Calculations on NbSb₂ in C2/m with r²SCAN yield a ΔHf of -0.32 eV per atom.
With r²SCAN, we obtain for Ba₆Rh₂PdAg in R3 a ΔHf of -0.24 eV per atom.
With r²SCAN, we obtain for Ba₂AgAu₃Sn₄ in P4̄m2 a ΔHf of -0.59 eV per atom.
Calculations on La₂MgZn₅ in Cmcm with r²SCAN yield a ΔHf of -0.28 eV per atom.
Calculations on YBi(PO₄)₂ in I4̄m2 with r²SCAN yield a ΔHf of -2.67 eV per atom.
Calculations on TiIrSn in Pnma with r²SCAN yield a ΔHf of -0.47 eV per atom.
With r²SCAN, we obtain for PdP3O9 in Cc a ΔHf of -1.87 eV per atom.
With r²SCAN, we obtain for Sc2Zr in C2/m a ΔHf of 0.01 eV per atom.
With r²SCAN+U, we obtain for Co₂O(PO₄) in C2/c a ΔHf of -1.83 eV per atom.
With r²SCAN, we obtain for KNaRhF₆ in P312 a ΔHf of -2.40 eV per atom.
Calculations on Ba₄Pt₃Ga in Pmm2 with r²SCAN yield a ΔHf of -0.76 eV per atom.
With r²SCAN+rVV10, we obtain for AlBr₂Cl in Amm2 a ΔHf of -1.39 eV per atom.
With r²SCAN+U, we obtain for CuAs₂O₆ in C2/c a ΔHf of -1.24 eV per atom.
Calculations on LiPuBr5 in C2/c with r²SCAN+rVV10 yield a ΔHf of -1.56 eV per atom.
With r²SCAN+rVV10, we obtain for K₂ReOBr₅ in I4mm a ΔHf of -1.28 eV per atom.
With r²SCAN+rVV10, we obtain for half-Heusler ThRhSb a ΔHf of -1.16 eV per atom.